First-principles data

Formula  Symmetry  Case  Theory  Remark  Classical capture barrier from the configuration-coordinate curves (hole capture at charge -1) [eV]
monoclinic HfO2  #14  point defect F_i, net spin 1 μB at charge 0 and 0 μB at charge -1, in a metastable form at charge 0  HISS  the host also self-traps holes; from an extrapolated curve; such barriers missed their lab check, and real ones can be far lower  0.00